Calculated properties

Cu3TaS2Te2 in Cmm2, at 6 GPa; GLLB-SC; calculated band gap: 1.65 eV
tetragonal BaCsSb in P4/nmm, no. 129; PET-OMat-S+D3(BJ) (machine-learned potential); formation energy: -0.73 eV/atom